First-principles data

At the r²SCAN level, the Al-Ti complex formed by replacing two Cu atoms with one Al and one Ti in copper [Fm-3m] (108-site cell, d_pair = 3.55 Å, site-to-site distance 3.57 Å, 4 host neighbors in common) shows a V_rel(pair) − ΣV_rel(isolated defects) of 0.0 Å³, a largest shift in position of any host atom of 0.05 Å, a Bader charge on Al of 1.76 e, a shortest Al-Cu interatomic distance of 2.54 Å, an off-centre shift of aluminum relative to its lattice site of 0.01 Å and a Bader charge on Ti of 1.39 e. At the r²SCAN level, a pair of Cu atoms, each substituting for Al, in aluminum [Fm-3m] (108-site cell, d_pair = 4.86 Å, site-to-site distance 4.88 Å, 2 host neighbors in common) shows a V_rel(pair) − ΣV_rel(isolated defects) of 0.5 Å³, a largest shift in position of any host atom of 0.04 Å, a Bader charge on Cu of -0.81 e, a shortest Cu-Al interatomic distance of 2.76 Å and an off-centre shift of copper relative to its lattice site of 0.01 Å.